DFT results

Formula	Symmetry	Case	experimental value	Theory	Theoretical energy band gap [eV]
AlInV₂O₈	C2/m, monoclinic	-	-	PBEsol0	5.4
MgZn₂Te₃	Cmc2₁, orthorhombic	-	-	PBEsol	1.5
2H-SiC	P63mc	-	band gap 3.3 eV (2H)	HSE06	3.2
Mo₇Ir	Pm-3, cubic	with the lattice vectors of Ta₇Ir	-	optB88-vdW	0.0
Ca₃Hg₂P₄	C2/m, monoclinic	with the lattice vectors of Ca₃Zn₂P₄	-	HSE12s+SOC	0.0
ordered GaP₀.₂₅Sb₀.₇₅	Cmmm, orthorhombic	-	-	HSE06	0.0
Ca₅MgSSe₅	Cm, monoclinic	-	-	LDA	2.1
Ca₂InO₃F	P4/nmm, tetragonal	-	-	HISS	4.5
Cu₃NiAl₈	Pm-3m, cubic	-	-	HSE06	0.0
CdVPd₂	P4/mmm, tetragonal	with the lattice vectors of MgVPd₂	-	HSE06	0.0
Rb₂TiCl₄Br₂	I4/mmm, tetragonal	-	-	RS-DDH	4.1
Cd₃Hg₂SeTe₄	I-4m2, tetragonal	-	-	HSE06	0.7
AgPbTeF	P4/nmm, tetragonal	-	-	rev-vdW-DF2	1.0
CsRb2InI6	R3	on the lattice of CsRb2YI6	-	PBEsol	1.9
PtAuAl₂	Fm-3m, cubic	with the lattice vectors of PtPdAl₂	-	MS2	0.0
Fr₆Te₂SeS	P3, trigonal	-	-	HSE06	2.2
Ca₆HfSe₈	Fm-3m, cubic	-	-	DD-RSH-CAM	3.4
B1 MgTe	-	-	MgTe (phase not stated): band gap 3.49 eV	SOGGA11-X	2.6
NiAl	C2/m, monoclinic	-	NiAl (CsCl structure, Pm-3m): band gap 0 eV (metallic, no gap)	MS-PBEl	0.0
CdHgMg5S7	R3m	-	-	HSE06	2.3
Hf₃NbCN₃	I4mm, tetragonal	-	-	HSE06	0.0
NbVMo₂	P4/mmm, tetragonal	-	-	rSCAN	0.0
TeO₂	Pmc2₁, orthorhombic	-	TeO2 (α, P41212): optical gap 3.75 eV	r2SCAN+D3(BJ)	3.6
Hf2NbTiN2	Amm2	-	-	OFR2	0.0